Computed values

| crystal | space group | system | theory | remark | density of states within about 0.4 eV of the Fermi level [states/eV per atom] |
|---|---|---|---|---|---|
| C$_{10}$H$_6$Br$_2$AuI$_4$N$_2$ | P$\bar{1}$, triclinic | - | MS-PBEl | doubtful: the average over energy may be far from the value at the Fermi level itself, and can even change the other way | 0.113 |
| strontium bismuth sulfide Sr$_2$Bi$_2$S$_7$ | Imma, orthorhombic | at a pressure of 8 GPa | HLE17 | doubtful | 0.267 |